Simulation summary

## amorphous InGaZnO₄ quenched at 3 K/ps, O atom (bonded to 1 Ga and 2 Zn; 3.98 Å from the defect) at an O vacancy holding one H (charge -1; as H on metal; the missing O was bonded to 1 In, 1 Ga and 1 Zn; nearest metals In at 1.7 Å, Ga at 1.8 Å, Zn at 2.1 Å, Zn at 2.8 Å and Ga at 3.1 Å)
r2SCAN results
remark: such values missed their lab check; a learned potential made the glass; metals trap two of the electrons, and in HSE06 such forms are almost never as stable as charge +1
oxygen-17 quadrupolar coupling C_Q: 4.52 MHz
EFG tensor asymmetry: 0.38

## amorphous indium gallium zinc oxide with an atomic ratio of In:Ga:Zn = 1:3:6, O atom (bonded to 2 Ga and 2 Zn; 2.76 Å from the defect) at an O vacancy holding two H (charge +2; as one H on metal and a hydroxyl; the missing O was bonded to 1 Ga and 3 Zn; nearest metals Ga at 1.7 Å, Zn at 2.0 Å, Zn at 2.1 Å, Zn at 2.4 Å and Ga at 3.3 Å)
HSE06 on r²SCAN geometries results
remark: such values missed their lab check; a learned potential made the glass; includes a lasting rearrangement of the glass; the sign means little, as η is near 1
oxygen-17 quadrupolar coupling C_Q: 3.16 MHz

## amorphous indium gallium zinc oxide with an atomic ratio of In:Ga:Zn = 4:2:3, O atom (bonded to 4 In; 3.97 Å from the defect) at an O vacancy holding one H (charge -1; as H on metal; the missing O was bonded to 1 In, 1 Ga and 2 Zn; nearest metals In at 1.4 Å, In at 2.1 Å, In at 2.1 Å, Zn at 3.0 Å and Ga at 3.4 Å)
LAK on r²SCAN geometries results
remark: such values missed their lab check; a learned potential made the glass; metals trap two of the electrons, and in HSE06 such forms are almost never as stable as charge +1
oxygen-17 quadrupolar coupling C_Q: 2.27 MHz

## amorphous indium gallium zinc oxide with an atomic ratio of In:Ga:Zn = 1:1:2, O atom (bonded to 2 In and 2 Zn; 3.18 Å from the defect) at interstitial H (charge +1; as a hydroxyl; nearest metals Zn at 2.2 Å, Zn at 2.5 Å, In at 2.6 Å, In at 2.8 Å and In at 2.8 Å)
HSE06 on r²SCAN geometries results
remark: such values missed their lab check; a learned potential made the glass
oxygen-17 quadrupolar coupling C_Q: -3.53 MHz